At the PBEsol+DMFT level, MnAu5 (Pmmn, no. 59) (-1.2% (100) biaxial strain) shows a largest lasting magnetic moment of any d shell in the paramagnetic regime of 3.907 μ_B and a largest instantaneous d-shell moment m_inst of 3.986 μ_B.